Computed values

| Crystal | Space group | Functional | net spin moment [μ_B/atom] |
|---|---|---|---|
| tetragonal CaTiRhAgBi3 | P4/nmm, #129 | DFT-r2SCAN | 0.00 |
| CsYSn4S10 | P-1 | r2SCAN+rVV10 | 0.00 |
| orthorhombic Rb7Li5Cd3Mn2Fe2Se14 | F222, #22 | r2SCAN+rVV10 | 0.00 |
| trigonal Ba3MnTa2O9 (barium manganese tantalate) | P-3m1, #164 | r2SCAN+U | 0.00 |
| hexagonal Ni2SiO4 (dinickel orthosilicate) | P63mc, #186 | r2SCAN+U | 0.00 |
| tetragonal ordered AlAs0.5P0.5 | P-4m2, #115 | DFT-r2SCAN | 0.00 |
| orthorhombic TiMn8Ir5 | Cmmm, #65 | DFT-r2SCAN | 0.00 |
| hexagonal Fe6SiAs2 | P-62m, #189 | DFT-r2SCAN | 1.56 |
| orthorhombic La2VTe5 | Pbam, #55 | r2SCAN+rVV10 | 0.00 |
| monoclinic Ti2MnIr | Pm, #6 | DFT-r2SCAN | 0.58 |
| triclinic Zn3Fe4S9 | P1, #1 | DFT-r2SCAN | 0.00 |
| tetragonal Mn4Zn5Ga | P4/m, #83 | DFT-r2SCAN | 0.00 |